We ran r2SCAN+rVV10 on Mg3BiSb (space group P21/m) (at 300 K) and found that its phonon frequency below which 50% of the heat is carried for a grain size of 100 nm is 40 cm-1 and its phonon frequency below which 90% of the heat is carried for a grain size of 100 nm is 112 cm-1.
We ran r2SCAN on Sr$_{3}$CaPtO$_{6}$ (space group R-3c) (at a temperature of 600 K) and found that its cubic-to-harmonic force ratio in percent at classical thermal displacements is 22, its four-phonon scattering as a percentage of all scattering of heat-carrying phonons is 9 and its percentage contribution of tunneling to thermal conductivity is 17.